When Mo(CO)₆ on the fluorinated rutile TiO₂(110) surface carrying 5.2 terminal and 5.2 bridging F atoms per nm² (coverage 0.87 per nm², intact) is calculated with rev-vdW-DF2//r2SCAN+rVV10 (remark: not checked against measurements; the gap nearly closes, so it's sensitive to the cell and method; depends on the slab's thickness; the surface is metastable, as it has a lower form), the adsorption energy E$_{ads}$ (negative = exothermic) is -0.37 eV. When PF$_3$ on Rh(111) with 6.0 preadsorbed P atoms per nm² (simulation cell of 1.01 nm² in the surface plane) is calculated with RPBE//rev-vdW-DF2 (remark: the same calculation in rev-vdW-DF2 missed its lab check on clean surfaces), the E$_{ads}$ (negative if bound) is -0.72 eV and the change in E$_{ads}$ with respect to the pristine surface (positive = less strongly bound) is 0.48 eV. When atomic Cl adsorbed on Ni/Si-terminated NiSi(111) precovered with 5.2 I per nm² (1.16 nm² cell) is calculated with r2SCAN+rVV10//rev-vdW-DF2 (remark: the same calculation in rev-vdW-DF2 missed its lab check on clean surfaces; the layer rearranges into a higher form than its reference, and a lower one may exist), the E$_{ads}$ (negative if bound) is -3.12 eV and the change in E$_{ads}$ with respect to the pristine surface (positive = less strongly bound) is 0.86 eV. When acetylacetone (enol) adsorbed on bare β-Si3N4(10-10) (adsorbed without dissociation, 0.76/nm²) is calculated with HSE06-D3//r2SCAN+rVV10 (remark: not checked against measurements; at best metastable, as a reacted form is lower in r2SCAN+rVV10; a bond of the surface opens), the adsorption energy E$_{ads}$ (negative = exothermic) is -3.04 eV. We ran rev-vdW-DF2 on Ru(CO)$_5$* on RuAl(100) (Al-terminated) with 22.3 Ru per nm² pre-adsorbed (simulation cell of 1.61 nm² in the surface plane) (remark: this method missed its lab check on clean surfaces; the program warned about an electronic state; an adsorbed state may be short-lived; it may split as it lands; the search may have missed a lower arrangement of the layer) and found that its E$_{ads}$ (negative if bound) is -5.87 eV and its change in E$_{ads}$ with respect to the pristine surface (positive = less strongly bound) is -3.69 eV. We ran ωB97M-V//r2SCAN+rVV10 on Zr(NEtMe)4 adsorbed on bare InP(110) (adsorbed without dissociation, 0.51/nm²) (remark: the same calculation in r2SCAN+rVV10 missed its lab check) and found that its adsorption energy E$_{ads}$ (negative = exothermic) is -2.34 eV. We ran r2SCAN+rVV10//rev-vdW-DF2 on N2H4 adsorbed on Ru(0001) precovered with 2.0 tmm per nm² (1.02 nm² cell, tmm: trimethylenemethane) (remark: the same calculation in rev-vdW-DF2 missed its lab check on clean surfaces) and found that its E$_{ads}$ (negative if bound) is -1.48 eV and its change in E$_{ads}$ with respect to the pristine surface (positive = less strongly bound) is 0.44 eV. We ran RPBE//rev-vdW-DF2 on NiCl$_2$ adsorbed on the Ni(111) surface (remark: the same calculation in rev-vdW-DF2 missed its lab check) and found that its E$_{ads}$ (negative if bound) is -1.83 eV and its E$_{form}$ (ref. Ni(s), HCl(g), H$_2$(g)) is -0.87 eV.